With PET-OMat-S (machine-learned potential), we obtain for NaLiZnSiSe4 [Pc] a G_Hill of 12.17 GPa, a Hill Young's modulus EH of 32.35 GPa, a ν_VRH of 0.329, an isotropic aggregate VP of 3.663 km s⁻¹, a polycrystalline transverse sound velocity of 1.849 km s⁻¹ and a Debye temperature from elastic constants of 209.4 K.
With MACE-MPA-0 (machine-learned potential), we obtain for Hf2PdAl3 [R-3m] a G_Hill of 80.66 GPa, a Hill Young's modulus EH of 201.9 GPa, a C11 of 250.3 GPa, a C12 of 80.08 GPa, a C13 of 85.11 GPa and a C33 of 220.3 GPa.